Calculated properties

Crystal; Symmetry; Theory; Dense-line contrast of the mask [%]; Mask-induced best-focus difference between two pitches [nm]
USn3; Pm-3m; Meep, on r2SCAN; 91.4; 14.7
Mg2ZrIr3; Cmmm; Meep, on r2SCAN; 93.0; 9.6
Y6In2N; Fm-3m; Meep, on r2SCAN; 92.9; 13.4
Ba3BiO; Pm-3m; Meep, on r2SCAN+rVV10; 95.6; 12.6
L21 Ni2MnIn; -; Meep, on r2SCAN; 96.3; 6.4
BiPtSe; P2_13; Meep, on r2SCAN; 94.3; 8.7
Sc3MgN; Pm-3m; Meep, on r2SCAN; 94.1; 12.0
Tb2Mo2C3; C2/m; Meep, on r2SCAN; 95.0; 7.3